{"formula": "NaO", "sg": "P63/mmc", "case": "(11-20) surface, 9.2 Å film", "xc": "DFT-r2SCAN", "electron affinity [eV]": 1.23}
{"formula": "rhombohedral Bi2S2Se", "sg": "R-3m, No. 166", "case": "two-dimensional crystal, 2 layers", "xc": "PBEsol+D3(BJ)", "electron affinity [eV]": 5.20}
{"formula": "orthorhombic LaO2 (010) surface", "sg": "Amm2, No. 38", "case": "5.6 Å film", "xc": "HISS", "electron affinity [eV]": 1.69}
{"formula": "In4GaP4Sb", "sg": "Imm2", "case": "(010) surface, 8.4 Å film", "xc": "DFT (LDA)", "electron affinity [eV]": 4.30}
{"formula": "TmSeO3Cl", "sg": "Pnma", "case": "(010) surface, 6.9 Å film", "xc": "DFT-HSE06", "electron affinity [eV]": 3.68}
{"formula": "monoclinic Co2Ge3O8 (100) surface", "sg": "C2/m, No. 12", "case": "9.5 Å film", "xc": "DFT-HSE06", "electron affinity [eV]": 2.26}
{"formula": "orthorhombic ordered PbSe0.75Te0.25 (100) surface", "sg": "Imm2, No. 44", "case": "12.4 Å film", "xc": "DFT (LDA)", "electron affinity [eV]": 4.05}
{"formula": "RbK2Bi", "sg": "P-6m2", "case": "(11-20) surface, 6.2 Å film", "xc": "DFT-PBEsol", "electron affinity [eV]": 2.00}
{"formula": "monoclinic Cu2HgSiSeTe3 (010) surface", "sg": "Cm, No. 8", "case": "12.8 Å film", "xc": "HSEsol", "remark": "doubtful: the cells may differ in a second way, such as a distortion that only some of them made, so their differences needn't come from the stated change", "electron affinity [eV]": 4.70}
{"formula": "tetragonal K2CdSiTe4 (100) surface", "sg": "I-42m, No. 121", "case": "8.5 Å film", "xc": "DFT-HSE06", "electron affinity [eV]": 3.38}
{"formula": "Sn3S4Se2", "case": "two-dimensional crystal", "xc": "PBEsol+D3(BJ)", "electron affinity [eV]": 5.21}
{"formula": "orthorhombic ordered Ga0.8Al0.2P0.2Sb0.8 (100) surface", "sg": "Imm2, No. 44", "case": "8.5 Å film", "xc": "optPBE-vdW", "electron affinity [eV]": 4.41}
{"formula": "InGa2Al2P5", "sg": "I-4m2", "case": "(100) surface, 7.8 Å film", "xc": "DFT (LDA)", "electron affinity [eV]": 4.44}
{"formula": "VSiO3", "sg": "C2/c", "case": "(001) surface, 5.0 Å film", "xc": "HSE03", "remark": "not the ground state", "electron affinity [eV]": 3.74}
{"formula": "trigonal Hf2ZrSiC4 (11-20) surface", "sg": "P3m1, No. 156", "case": "3.5 Å film", "xc": "DFT-HSE06", "electron affinity [eV]": 2.38}
{"formula": "Ca2SCl2", "sg": "R-3m", "case": "sheet, 3 layers", "xc": "DFT (LDA)", "electron affinity [eV]": 3.81}
{"formula": "AgCuSnTe3", "sg": "P21/m", "case": "(010) surface, 6.4 Å film", "xc": "DFT-HSE06", "remark": "doubtful: this k-mesh is coarse for a metal", "electron affinity [eV]": 4.76}
{"formula": "Lu2TiO5", "sg": "Cmcm", "case": "(001) surface, 15.4 Å film", "xc": "r²SCAN+D3(BJ)-ATM", "electron affinity [eV]": 1.13}
{"formula": "tetragonal AlTiTaO6 (100) surface", "sg": "P42nm, No. 102", "case": "9.2 Å film", "xc": "DFT-r2SCAN", "electron affinity [eV]": 5.28}
{"formula": "Sr2SiO4", "sg": "P21/m", "case": "(010) surface, 14.2 Å film", "xc": "DFT-PBEsol", "electron affinity [eV]": 1.88}
{"formula": "BiRhBr6", "case": "two-dimensional crystal", "xc": "DFT-HSE06", "electron affinity [eV]": 4.42}
{"formula": "rhombohedral NaScS2 (11-20) surface", "sg": "R-3m, No. 166", "case": "5.6 Å film", "xc": "DFT-r2SCAN", "electron affinity [eV]": 3.29}
{"formula": "cubic Cs2RbAsF6 (110) surface", "sg": "Fm-3m, No. 225", "case": "13.3 Å film", "xc": "optB88-vdW", "electron affinity [eV]": 1.61}
{"formula": "monoclinic MgWO4 (001) surface", "case": "9.9 Å film", "xc": "LAK", "electron affinity [eV]": 3.96}
{"formula": "Hf3PtS8", "case": "neutral Hf vacancy (site 1 of 2) in a sheet, 36-atom cell", "xc": "HISS", "electron affinity [eV]": 6.76}
{"formula": "PbSnSTe", "sg": "Cm", "case": "(010) surface, 4.3 Å film", "xc": "DFT-PBEsol", "electron affinity [eV]": 3.47}
{"formula": "SiAs2", "case": "v_{Si}[0] (site 2 of 2) in a sheet, 48-atom cell", "xc": "r²SCAN+rVV10", "electron affinity [eV]": 5.00}
{"formula": "RbMgBi", "sg": "P4/nmm", "case": "(100) surface, 7.4 Å film", "xc": "HISS", "electron affinity [eV]": 2.83}
{"formula": "hexagonal ordered In0.5Ga0.5S", "sg": "P63mc, No. 186", "case": "two-dimensional crystal, 3 layers", "xc": "HSE06@PBE", "remark": "doubtful", "electron affinity [eV]": 4.84}
{"formula": "monoclinic Sb2AsS2", "sg": "C2/m, No. 12", "case": "two-dimensional crystal, 3 layers", "xc": "HISS+SOC", "remark": "doubtful: this k-mesh is coarse for a metal", "electron affinity [eV]": 3.59}
{"formula": "SrO", "case": "(10-11) surface slab, about 15 Å thick, with Se for the outermost O", "xc": "HSE12", "electron affinity [eV]": 5.14}
{"formula": "tetragonal ordered In0.6Al0.4Sb (100) surface", "sg": "I-4m2, No. 119", "case": "9.0 Å film", "xc": "HSE12s", "electron affinity [eV]": 3.82}